compound  space group  case  method  calculated minimum direct energy gap [eV]
CaFAt  P4/nmm, No. 129  isolated sheet, 1L nanosheet  vdW-DF2  3.428